Calculated properties

Task: estimate the GGA-PBE result for AgSb₃ (space group Pm3̄m) (remark: doubtful: the k-mesh, or the interpolation on it, may be too coarse).
Answer: density of states within about 0.2 eV of the Fermi level 0.619 states/eV per atom and mean Fermi velocity 6.929 10⁵ m/s

Q: What does PBEsol+SOC give for a free-standing 2D crystal of HfWSe₄ (remark: doubtful)?
A: The density of states within about 0.2 eV of the Fermi level is 0.497 states/eV per atom.

Task: estimate the r²SCAN result for strontium zirconium selenide (SrZrSe₃) (space group P6₃/mmc) (at 1.5 GPa) (remark: doubtful).
Answer: density of states within about 0.2 eV of the Fermi level 0.127 states/eV per atom

Task: estimate the GGA-PBE result for TiMoH (space group Cm) (-1% uniaxial strain parallel to [001]).
Answer: density of states within about 0.2 eV of the Fermi level 0.723 states/eV per atom and mean Fermi velocity 3.564 10⁵ m/s

Q: What does GGA-PBEsol give for C15 ScIr₂ ((110) in-plane biaxial strain of +1.6%)?
A: The density of states within about 0.2 eV of the Fermi level is 0.667 states/eV per atom, the energy relative to the unstrained cell is 10.58 meV/atom and the mean in-plane stress, positive in tension is 6.439 GPa.

Task: estimate the GGA-PBEsol result for AgNiCu2Al4 (space group Pmmm).
Answer: density of states within about 0.2 eV of the Fermi level 0.238 states/eV per atom

Task: estimate the r²SCAN result for W₂Mo (space group Cmme) ((001) in-plane biaxial strain of +1.2%).
Answer: density of states within about 0.2 eV of the Fermi level 0.447 states/eV per atom, energy relative to the unstrained cell 7.253 meV/atom and mean in-plane stress, positive in tension 6.180 GPa

Q: What does GGA-PBE give for NaAgH₂O₂ (space group Pm)?
A: The density of states within about 0.2 eV of the Fermi level is 0.039 states/eV per atom.